DFT results

K4NiP2S8 (P-1) by r2SCAN+rVV10 → volume per atom 25.0 Å³/atom